r²SCAN gives TiCoNiAl in P4222 an average DOS within approximately ±0.4 eV of the Fermi level of 0.744 states/eV per atom.
AK13 predicts that Ga4AlN2As3 in Imm2 (remark: doubtful) has a directionally averaged hole effective mass (harmonic mean) of 0.230 m0.